r2SCAN+rVV10 on rev-vdW-DF2 geometries predicts that an ordered monolayer of the carboxylic acid C19H38O2 (R-COOH → RCOO* + ½ H2, R = octadecyl) on pristine Re(0001) (remark: not checked against measurements; a small difference, which magnifies errors) has a reaction energy per additional molecule as coverage goes from 3.81 to 4.36 nm⁻² (negative if favourable) of -3.0 eV and a reaction energy per additional molecule as coverage goes from 4.36 to 5.08 nm⁻² (negative if favourable) of -2.8 eV.
PBEsol ΔSCF on r2SCAN+rVV10 geometries predicts that a surface In atom (bonded to 5 O, and to O of the adsorbate; 0.9 Å below the adsorbate-free surface's top heavy atom) beside intact adsorbed iPrOH on bixbyite In2O3 exposing an adsorbate-free (111) plane (coverage 0.56 per nm²) has an In 3d5/2 relative binding energy (substrate line set to zero) of -0.04 eV.